DFT results

Q: What does PET-OMat-S (machine-learned potential) give for Al₄V [I4/m]?
A: The incompressibility is 97 GPa.

Task: estimate the SevenNet-l3i5 (machine-learned potential) result for MgInSnPb [P4mm] (remark: doubtful: it relaxed to a cell whose proportions differ from the given one's by over 8%).
Answer: incompressibility 39 GPa

Task: estimate the PET-MAD-S 1.6 (machine-learned potential) result for ZnCdMg₂S₄ [Cm].
Answer: incompressibility 63 GPa

Q: What does PET-MAD-S 1.6 (machine-learned potential) give for LaY5Bi6 [C2/m]?
A: The incompressibility is 51 GPa.